First-principles data

## Be2Pt2Ba (I4/mmm), (102) facet
r²SCAN results
WF: 3.54 eV

## Al3Si2 (R-3m), (01-12) facet
r²SCAN results
WF: 4.20 eV

## Cu2Li5Ge2 (P-3m1), (0001) facet
r²SCAN results
WF: 2.71 eV

## Sn4BiPTe4 (I4/m), (310) facet
r²SCAN results
WF: 4.16 eV